Calculated properties

1. cubic GaP (space group F-43m, no. 216), boron on a gallium site at a coherent twin boundary (CTB) on (111), a rotation twin, charge 0: r2SCAN (VASP) (remark: not checked against measurements; no larger than its uncertainty) change in the fault energy per 1% of sites (of the Ga sites, estimated for a dilute random solution) 0.0 mJ/m²